PET-OMAD-S+D3(BJ) (machine-learned potential) gives Sb2Se2Te (space group R3m) (+3.6% shear strain between [11-20] and [0001]) an E_strained − E_unstrained of 3.823 meV per atom and a τ_shear of 1.290 GPa.
PET-OMAD-S (machine-learned potential) gives HfV2C2 (space group R-3m, no. 166) (-3% strain applied along the [11-20] axis) an E_strained − E_unstrained of 11.66 meV per atom and an applied uniaxial stress (σ > 0 for tension) of -11.68 GPa.
EAM (force field) predicts that FePtNi4 (space group Cmmm, no. 65) (under biaxial strain of +4.5% in the (100) plane, other dimensions fixed) has an E_strained − E_unstrained of 48.45 meV per atom and a ⟨σ∥⟩ (tension positive) of 13.28 GPa.
MACE-MPA-0 (machine-learned potential) predicts that SnGe5 (space group P21/m, no. 11) (+1.5% (001) biaxial strain) has an E_strained − E_unstrained of 4.261 meV per atom and a ⟨σ∥⟩ (tension positive) of 1.755 GPa.
BEEF-vdW predicts that ordered GaTe0.5S0.5 (space group P-3m1, no. 164) (-0.8% strain applied along the [1-100] axis) has an E_strained − E_unstrained of 0.268 meV per atom and an applied uniaxial stress (σ > 0 for tension) of -0.506 GPa.
MACE-MPA-0 (machine-learned potential) gives Ba3Sr3Ir3Al2Ga (space group Cm, no. 8) (+1.6% strain applied along the [010] axis) an E_strained − E_unstrained of 0.914 meV per atom and an applied uniaxial stress (σ > 0 for tension) of 0.523 GPa.
PET-OMAD-S (machine-learned potential) gives ZrTi2N3 (space group I4/mmm, no. 139) (-0.75% strain applied along the [110] axis) an E_strained − E_unstrained of 0.932 meV per atom and an applied uniaxial stress (σ > 0 for tension) of -3.998 GPa.
PET-OMat-S (machine-learned potential) predicts that AlB2-type ZrB2 (space group P6/mmm, no. 191) (-1% strain applied along the [1-100] axis) has an E_strained − E_unstrained of 1.695 meV per atom and an applied uniaxial stress (σ > 0 for tension) of -5.229 GPa.
MS2 gives SbGaO2Se (space group P4mm, no. 99) (under biaxial strain of +1.5% in the (001) plane, other dimensions fixed) an E_strained − E_unstrained of 6.424 meV per atom and a ⟨σ∥⟩ (tension positive) of 4.006 GPa.
GFN1-xTB (tight binding) predicts that Ni3Si (space group Pm-3m, no. 221) (-2% (110) biaxial strain) has an E_strained − E_unstrained of 1.869 meV per atom and a ⟨σ∥⟩ (tension positive) of -1.403 GPa.
PET-OMAD-S (machine-learned potential) predicts that B2 PdAl (-0.8% (001) biaxial strain) has an E_strained − E_unstrained of 0.653 meV per atom and a ⟨σ∥⟩ (tension positive) of -0.969 GPa.
r²SCAN predicts that SbInF6 (space group R-3, no. 148) (-1.5% (0001) biaxial strain) has an E_strained − E_unstrained of 0.994 meV per atom and a ⟨σ∥⟩ (tension positive) of -0.201 GPa.
CHGNet 0.3.0 (machine-learned potential) gives B6As5Sb (space group Cm, no. 8) (+2% (001) biaxial strain) an E_strained − E_unstrained of 4.709 meV per atom and a ⟨σ∥⟩ (tension positive) of 2.448 GPa.
GAM predicts that ordered In0.5Al0.5Te (space group Cm, no. 8) (+3% strain applied along the [100] axis) (remark: doubtful: it relaxed to a cell whose proportions differ from the given one's by over 8%) has an E_strained − E_unstrained of 2.744 meV per atom and an applied uniaxial stress (σ > 0 for tension) of 0.763 GPa.
MACE-MPA-0 (machine-learned potential) predicts that ordered Hf2TiSi0.5Ge1.5 (space group Amm2, no. 38) (-1.2% strain applied along the [100] axis) has an E_strained − E_unstrained of 1.137 meV per atom and an applied uniaxial stress (σ > 0 for tension) of -1.682 GPa.
MACE-MPA-0 (machine-learned potential) gives rock-salt CdSe (-0.75% strain applied along the [001] axis) an E_strained − E_unstrained of 0.324 meV per atom and an applied uniaxial stress (σ > 0 for tension) of -0.599 GPa.
MACE-MPA-0 (machine-learned potential) predicts that Ti2SiMoC4 (space group P3m1) (-3% biaxial strain in the (0001) plane) has an E_strained − E_unstrained of 22.01 meV per atom and a ⟨σ∥⟩ (tension positive) of -9.827 GPa.
rev-vdW-DF2 gives TiPt2S5Se (space group Cm) (+0.75% uniaxial strain along [100]) an E_strained − E_unstrained of 0.029 meV per atom and an applied uniaxial stress (σ > 0 for tension) of 0.194 GPa.
r²SCAN predicts that SrTa2O6 (space group P-31m, no. 162) (under biaxial strain of +2.4% in the (10-10) plane, other dimensions fixed) has an E_strained − E_unstrained of 10.61 meV per atom and a ⟨σ∥⟩ (tension positive) of 4.962 GPa.
Stillinger-Weber (force field) gives ordered Cd0.625Hg0.375Se0.75Te0.25 (space group R3m, no. 160) (+1.5% [1-100] uniaxial strain, lateral dimensions fixed) an E_strained − E_unstrained of 1.643 meV per atom and an applied uniaxial stress (σ > 0 for tension) of 1.190 GPa.
CHGNet 0.3.0 (machine-learned potential) gives InVO4-V (+2% (100) biaxial strain) an E_strained − E_unstrained of 4.548 meV per atom and a ⟨σ∥⟩ (tension positive) of 3.031 GPa.
optB88-vdW predicts that In2Ga4Te3S3 (space group Cm, no. 8) ([010], [001] shear strain component = +2.25%) has an E_strained − E_unstrained of 0.400 meV per atom and a τ_shear of 0.202 GPa.
PET-MAD-S 1.6+D3(BJ) (machine-learned potential) gives LuHI2 (space group P63/mmc, no. 194) (+0.8% strain applied along the [11-20] axis) an E_strained − E_unstrained of 0.504 meV per atom and an applied uniaxial stress (σ > 0 for tension) of 0.756 GPa.
PET-OMat-S (machine-learned potential) gives Ti3Co5Al4 (space group Pmm2, no. 25) (+1.5% (010) biaxial strain) an E_strained − E_unstrained of 4.337 meV per atom and a ⟨σ∥⟩ (tension positive) of 3.397 GPa.
GAM gives pyrite-type PbO2 (+2% strain applied along the [111] axis) an E_strained − E_unstrained of 2.405 meV per atom and an applied uniaxial stress (σ > 0 for tension) of 3.017 GPa.
DFT-LDA predicts that alpha-AgAlO2 (-1.6% strain applied along the [1-100] axis) has an E_strained − E_unstrained of 2.567 meV per atom and an applied uniaxial stress (σ > 0 for tension) of -4.891 GPa.
GGA-PBEsol predicts that La2AsPO8 (space group I-4, no. 82) (-1% strain applied along the [100] axis) has an E_strained − E_unstrained of 0.391 meV per atom and an applied uniaxial stress (σ > 0 for tension) of -0.938 GPa.
CHGNet 0.3.0 (machine-learned potential) gives MgSiO3 post-perovskite (space group Cmcm) (+1.2% uniaxial strain along [100]) an E_strained − E_unstrained of 1.241 meV per atom and an applied uniaxial stress (σ > 0 for tension) of 4.043 GPa.
r²SCAN0 gives BaSrAgBi (space group F-43m, no. 216) (under biaxial strain of +2% in the (111) plane, other dimensions fixed) an E_strained − E_unstrained of 4.967 meV per atom and a ⟨σ∥⟩ (tension positive) of 1.345 GPa.
non-SCC DFTB (tight binding) gives keatite (SiO2) ([001], [110] shear strain component = +1.2%) an E_strained − E_unstrained of 0.128 meV per atom and a τ_shear of 0.212 GPa.
r²SCAN gives Mg2Sc2O5 (space group P63/mmc, no. 194) (-3% strain applied along the [1-100] axis) an E_strained − E_unstrained of 5.131 meV per atom and an applied uniaxial stress (σ > 0 for tension) of -4.307 GPa.
MACE-MPA-0 (machine-learned potential) gives NbCo4Al3 (space group I4/mmm, no. 139) (under biaxial strain of +2% in the (001) plane, other dimensions fixed) an E_strained − E_unstrained of 11.96 meV per atom and a ⟨σ∥⟩ (tension positive) of 7.359 GPa.